Simulation summary

InAl4P4Sb (R3m) | DFT-LDA | theoretical bandgap 0.22 eV
HfPtIn5 (P4/mmm) | r2SCAN meta-GGA | DOS near E_F (about ±0.2 eV) 0.395 states/eV per atom | isotropic shear modulus μ (Hill approximation) 23.61 GPa | Hill-averaged Young's modulus 65.18 GPa | C11 133.3 GPa | C12 58.52 GPa | C13 76.00 GPa
Zr2WAu (P4/mmm) | r2SCAN meta-GGA | DOS near E_F (about ±0.2 eV) 0.732 states/eV per atom | Fermi velocity averaged over the Fermi surface 4.380 10⁵ m/s | isotropic shear modulus μ (Hill approximation) 45.06 GPa | Hill-averaged Young's modulus 123.1 GPa | C11 230.8 GPa | C12 131.4 GPa
Ti3Nb3Ge4 (Amm2), +2% biaxial strain in the (001) plane, other dimensions held | r2SCAN meta-GGA | DOS near E_F (about ±0.2 eV) 0.371 states/eV per atom | E_strained − E_unstrained 13.70 meV/atom | average in-plane stress (tensile positive) 6.709 GPa
WFeIr2 (P4/mmm), on the lattice of NbFeIr2 | MACE-MPA-0 (machine-learned potential) | isotropic shear modulus μ (Hill approximation) 168.5 GPa | Hill-averaged Young's modulus 411.4 GPa | C11 433.8 GPa | C12 140.6 GPa | C13 156.2 GPa | C33 438.4 GPa
Ba3Ti2O7 (Imm2), -3% biaxial strain parallel to (010) | HSE06+BSE | electron–hole binding energy of the lowest direct excitonic state 0.455 eV | energy of the lowest optically active exciton 3.053 eV | n_BSE(589 nm) 2.366
Ti8SnGeN4O2 (Imm2) | r2SCAN meta-GGA | DOS near E_F (about ±0.4 eV) 0.501 states/eV per atom
CoAgAu5 (R3m), spins alternating (11-20) planes | GGA-PBEsol | volumetric mass density 16.92 g/cm^3 | average nearest-neighbour interatomic distance 2.742 angstrom
CaZrO3 (R-3c) | LAK | hole conductivity effective mass (directional harmonic mean) 0.796 m_0
CoNiCu (I4mm) | EAM (force field) (remark: without LO-TO splitting) | maximum zone-center phonon frequency (no LO-TO splitting) 270 1/cm
Sc8AsP5Se2 (Immm) | HSE06 hybrid DFT | DOS near E_F (about ±0.4 eV) 0.206 states/eV per atom
Ca2Sr2SiGe (P-4m2), at p = 3 GPa | PBEsol+D3 | theoretical bandgap 0.17 eV
CdSiCl6 (R-3) | PET-MAD-S 1.6 (machine-learned potential) | C44 19.61 GPa | VRH Poisson's ratio 0.267 | longitudinal sound speed in the polycrystalline material 4.252 km/s | speed of sound (shear waves, polycrystal) 2.397 km/s | Debye temperature derived from elastic moduli 282.9 K
Hf3W2C2N3 (R3m) | GGA-PBEsol | volume per atom 11.1 Å³/atom
Rb2InBiCl6 (R3) | r2SCAN meta-GGA | volume per atom 35.0 Å³/atom
Y2Pt5Si2 (P4/mmm) | vdW-DF3-opt2 (remark: doubtful) | DOS near E_F (about ±0.2 eV) 0.371 states/eV per atom